formula  space group  theory  ρ(300 K) [micro-ohm cm]
orthorhombic TbCoC₂  Amm2  r2SCAN meta-GGA  55.2